DFT results

| crystal | space group | case | method | remark | result | experiment |
|---|---|---|---|---|---|---|
| Nb₂O₅ (niobium oxide) | C2, no. 5 | - | HSE06 | - | computed direct band gap 3.58 eV; computed E_g^SOC 3.22 eV; calculated density 4.50 g cm⁻³; formation energy with respect to competing phases -77 meV/atom | Nb2O5 (orthorhombic, Pbam): band gap 3.5 eV; Nb2O5 (phase not stated): band gap 3.4 eV (approximate), density 4.47 g/cm³ (theoretical (fully dense)) |
| CoSiO₃ | R3̄, no. 148 | - | r2SCAN+U | - | shear modulus 98 GPa; Young's modulus 255 GPa | - |
| OsW₁₇S₃₆ (osmium tungsten sulfide) | Amm2, no. 38 | (100) surface plane | r2SCAN+rVV10 | - | surface energy 0.20 J/m2 | - |
| TlErZnS₃ (thallium erbium zinc sulfide) | Cmcm, no. 63 | - | r2SCAN | - | V/N 24.4 Å³ per atom | - |
| Ni₃Al₄O₉ (nickel aluminum oxide) | C2/m, no. 12 | - | r2SCAN | - | shear modulus 106 GPa; Young's modulus 270 GPa | - |
| ZrMnGe | P4/nmm | - | r2SCAN | - | V/N 17.4 Å³ per atom | - |
| BeB₁₆N₁₆ | P3m1, no. 156 | - | r2SCAN | - | total magnetic moment per atom 0.00 μ_B/atom | - |
| Rb4AsBr3 | P21 | (10-1) surface | r2SCAN+rVV10 | perhaps lowered by a distortion | surface energy 0.23 J/m2 | - |
| Ag₂BiBrF₄ | C2/m, no. 12 | (101̄) surface plane | r2SCAN | - | surface energy 0.34 J/m2 | - |
| Y₂HgS₄ (yttrium mercury sulfide) | Fd3̄m, no. 227 | - | r2SCAN | - | total magnetic moment per atom 0.00 μ_B/atom | - |
| K₄Zn₅W₆O₂₅ (potassium zinc tungsten oxide) | R3, no. 146 | - | HSE06 | - | computed direct band gap 5.19 eV; computed E_g^SOC 5.12 eV | - |
| OsRh₁₅As₈ (osmium rhodium arsenide) | P4̄2m, no. 111 | (112) surface plane, slab: large | the study of adsorption in BEEF-vdW (on RPBE's structures) | - | BEEF-vdW ensemble uncertainty in the H adsorption energy 0.12 eV; BEEF-vdW ensemble uncertainty in the S adsorption energy 0.15 eV; BEEF-vdW ensemble standard deviation of E_ads(H) − E_ads(S) 0.05 eV | - |
| Ge₂V₂O₇ | C2/c, no. 15 | - | r2SCAN+U | - | K_0 100 GPa | - |
| ZrGe₂ (zirconium germanide) | Cmcm, no. 63 | - | r2SCAN | - | total magnetic moment per atom 0.00 μ_B/atom | - |
| InAl3P4 | I-42m | (211) surface | r2SCAN | - | surface energy 1.14 J/m2 | - |
| La₄C₉ (lanthanum carbide) | R3c, no. 161 | - | r2SCAN+rVV10 | - | K_0 101 GPa | - |
| MgCo₁₀Zn₄Si₅ (magnesium cobalt zinc silicide) | I4/m, no. 87 | - | r2SCAN | - | site magnetic moment (max.) 0.64 Bohr magnetons; magnetic polarization J 0.00 T; magnitude of the spin polarisation of the Fermi-level density of states 0.00 % | - |
| ZnAl2SnAs4 | I-4 | - | HSE06 | - | computed bandgap 1.50 eV | - |
| (NH₄)₃NaSn₄F₁₂ | P1, no. 1 | - | HSE06 | - | computed direct band gap 4.77 eV; computed E_g^SOC 4.74 eV | - |
| Mn4Po3Se | I-42m | - | r2SCAN | - | total magnetic moment per atom 0.00 μ_B/atom | - |
| SrLu₂O₄ (strontium lutetium oxide) | Cmcm, no. 63 | - | r2SCAN | - | K_0 139 GPa | - |
| AuReN₂ (gold rhenium nitride) | P6̄m2, no. 187 | - | HSE06 | - | computed bandgap 0.00 eV | - |
| KNiO2 | C2/m | - | r2SCAN+U | - | calculated density 3.14 g cm⁻³ | - |
| Ta₂NbCo₃Si₃ (tantalum niobium cobalt silicide) | Pnma, no. 62 | (011) surface plane, no spin | r2SCAN | - | vacuum work function 4.50 eV | - |
| Zn7In2As2Se7 | F222 | - | r2SCAN | - | V/N 24.1 Å³ per atom | - |
| Ta-Pt-Cu compound TaPt₆Cu₂ | P3̄1m, no. 162 | - | r2SCAN | - | shear modulus 68 GPa; Young's modulus 185 GPa | - |
| LiBaCuSnS₄ | I4̄, no. 82 | - | r2SCAN+rVV10 | - | K_0 48 GPa | - |
| Cs₈PdI₆ (cesium palladium iodide) | I4/mmm, no. 139 | (101) surface plane | r2SCAN+rVV10 | - | surface energy 0.22 J/m2 | - |
| Ti7Tl2Ga2B8 | Pm | no spin | r2SCAN | - | calculated density 6.86 g cm⁻³; cohesive energy 5.61 eV/atom; DOS at the Fermi level 0.287 per eV per atom | - |
| Ag6Ta5TeF36 | Pm | - | r2SCAN | - | V/N 14.7 Å³ per atom | - |
| SnAs2O7 | C2 | - | r2SCAN | - | shear modulus 48 GPa; Young's modulus 123 GPa | - |
| Ti4GeSi7 | I212121 | dilute P solute | r2SCAN | - | phosphorus heat of solution -0.81 eV; P dissolution enthalpy under solute-saturated conditions 0.28 eV; misfit volume of P -4.3 Å^3; heat of solution at saturation minus that from the element 1.09 eV | - |